First-principles data

Calculations on Be incorporated on the Zr sublattice in monoclinic zirconium dioxide (charge -2) with DFT (r2SCAN) yield an average partial charge from Bader analysis of 2 zirconium atoms 3.9 Å away from the defect center of 2.65 e.